Task: estimate the r2SCAN+rVV10 result for Al7Ga6MoSb6As7Cl (R3, no. 146).
Answer: largest atomic magnetic moment 2.76 μB, magnetisation μ0M 0.00 T, abs(P(EF)) 0.00 % and energy change from FM to the most stable non-FM ordering -12 meV per magnetic atom

Task: estimate the r2SCAN+rVV10 result for BiAgI4 (P4_122, no. 91).
Answer: elastic shear modulus 8 GPa and elastic modulus 20 GPa

Q: What does r2SCAN meta-GGA give for the (10-14) surface of BaEuO2 (R-3m)?
A: The surface energy σ is 0.5 J/m2.

Q: What does HSE06 hybrid DFT give for MgCa4S5 (R-3m, no. 166)?
A: The theoretical E_gap is 3.4 eV.

Q: What does r2SCAN meta-GGA give for Pt2Co5 (C2/m, no. 12)?
A: The elastic shear modulus is 82 GPa and the elastic modulus is 219 GPa.

Q: What does r2SCAN+rVV10 give for a Pa3AgO8(0001) slab (P-3m1, no. 164) (remark: may be polar)?
A: The surface energy σ is 1.3 J/m2.

Task: estimate the HSEsol result for Y7Li3Ge2S8 (P1, no. 1).
Answer: mean atomic volume 21 Å³ per atom

Q: What does r2SCAN+rVV10 give for AuCs (Pm-3m, no. 221)?
A: The D_calc is 7.45 g/cc and the atomisation energy per atom is 2.61 eV atom⁻¹.
As measured, it has a density of 7.065 g/cm³ (CsCl type).

Task: estimate the r2SCAN+rVV10 result for Li2TiSnO10As2 (P2_1/m, no. 11).
Answer: D_calc 4.36 g/cc, E_hull (compound itself excluded from the hull) 33 meV atom⁻¹ and atomisation energy per atom 4.94 eV atom⁻¹

Task: estimate the r2SCAN meta-GGA result for GaSrLiN2 (C2/m, no. 12).
Answer: net magnetization 0.0 μ_B/atom

Task: estimate the r2SCAN meta-GGA result for CuNb4C2 (P6_3/mmc, no. 194).
Answer: D_calc 7.76 g/cc, E_hull (compound itself excluded from the hull) 127 meV atom⁻¹, atomisation energy per atom 6.79 eV atom⁻¹ and density of states at the Fermi energy 0.60 per eV per atom

Q: What does r2SCAN meta-GGA give for UMnO4 (Pbcn, no. 60)?
A: The heat of formation is -2.9 eV atom⁻¹.